r²SCAN run on 2H-NaTaS2 finished: binding energy of a hydrogen-like donor = 59.0 meV, orbital radius of a hydrogen-like donor = 10.7 Å, static permittivity that screens a point charge = 11.3